Calculations on Heusler Pd$_{2}$ScAl in Fm$\bar{3}$m with r2SCAN meta-GGA (remark: not checked against measurements; the lattice has imaginary phonons at 295 K in one or more functionals) yield a PDOS_Sc-s(E$_{F}$)/ΣPDOS(E$_{F}$) of 1 %, a Sc-p fraction of the projected DOS at the Fermi energy of 1 %, a Sc-d fraction of the projected DOS at the Fermi energy of 32 %, a PDOS_Al-s(E$_{F}$)/ΣPDOS(E$_{F}$) of 3 %, an Al-p fraction of the projected DOS at the Fermi energy of 26 % and a PDOS_Pd-s(E$_{F}$)/ΣPDOS(E$_{F}$) of 5 %. Calculations on polar orthorhombic (Pca21) ZrO2 with Y on 6.25% of the cation sites and compensating vacancies on 1.56% of the O sites, with the dopants filling adjacent cation planes in turn, normal to the polar phase's b axis (stress-free, Zr30Y2O63 cell, single domain, axis 1 the long one and 3 along the polarization as counted from fluorite) with HSE06 hybrid DFT (remark: not checked against measurements) yield an elastic stiffness coefficient c11 (Voigt notation) of 334 GPa, an elastic stiffness coefficient c22 (Voigt notation) of 386 GPa, an elastic stiffness coefficient c33 (Voigt notation) of 383 GPa, an elastic stiffness coefficient c23 (Voigt notation) of 125 GPa, an elastic stiffness coefficient c13 (Voigt notation) of 97 GPa and an elastic stiffness coefficient c12 (Voigt notation) of 129 GPa. Calculations on an O atom (bonded to 1 Ga and 2 Zn at 1.80 to 1.97 Å) in amorphous In-Ga-Zn oxide (In:Ga:Zn = 1:3:2) (defect-free, quenched sample 2) with r²SCAN with semicore states (remark: such values missed their lab check; a learned potential made the glass; the sign means little, as η is near 1) yield a ¹⁷O C_Q of -4.24 MHz. Calculations on CH$_{3}$CH(CH$_{3}$)OH(a) → CH$_{3}$CH(CH$_{3}$)O(a) + H(a) on the Mo(110) facet with rev-vdW-DF2 (remark: this method missed its lab check) yield an activation energy from the adsorbed reactant of 0.28 eV and a TS energy vs. gas-phase reactant of -0.75 eV. With r²SCAN + Boltzmann transport with electron-phonon scattering, we obtain for PdAl2 in Fm-3m (remark: this method missed its lab check on Hall coefficients for a constant mean free path) an ordinary R$_{H}$ at 295 K (low-field limit, negative if electron-like) of 0.747 ×10⁻¹⁰ m³/C and a phonon-limited μ$_{H}$(295 K) of 12 cm²/(V s). With r²SCAN+rVV10, we obtain for GeH$_{4}$ on an initially clean (100) surface of Si$_{0.5}$Ge$_{0.5}$ with tilted (buckled) dimers in a p(2×2) arrangement (molecular adsorption, coverage 0.82 nm⁻²) (remark: one random arrangement of the alloy) a slab deformation energy of 0.09 eV, a deformation energy of the adsorbate of 0.14 eV, an adsorbate-surface interaction energy E$_{int}$ at the adsorbed geometry of -0.72 eV, an E$_{c}$^nl contribution to E$_{ads}$ of -0.20 eV, a ZPE change on adsorption of 0.02 eV and a highest harmonic wavenumber of the adsorbate of 2209 cm-1. With RPBE on rescaled r²SCAN geometries, we obtain for a substrate-free layer, 0.54 nm thick, parallel to the (010) plane of platinum silicide in Pnma (3-atomic-layer film with current flowing along [001] at 300 K) (remark: not checked against measurements) a width-normalised Sharvin conductance G$_{Sh}$/W of 3.13 G₀/nm, a G$_{ballistic}$/A of 0.443 ×10¹⁵ S/m², a Sharvin conductance per unit area relative to the bulk value of 1.15 and a relative conductivity σ/σ$_{bulk}$ (constant-τ approximation, same τ for both) of 0.739. With HSE06-D3(BJ)//r²SCAN+rVV10, we obtain for the reaction Mg* + 2 Cl* + 2 HBr(g) → Mg vacancy + MgBr2(g) + 2 HCl(g) at a top Mg atom (originally bonded to 5 Cl) on MgCl2(10-14) (1.56 nm² cell) (remark: r2SCAN+rVV10 missed its lab check on which materials etch) an overall ΔE per removed atom of 3.26 eV.